tetragonal BaSr2SnO (space group P4/mmm, tetragonal) | hybrid DFT (HSE06) | lowest ω_opt(Γ) (< 0 if imaginary) 66.92 cm^-1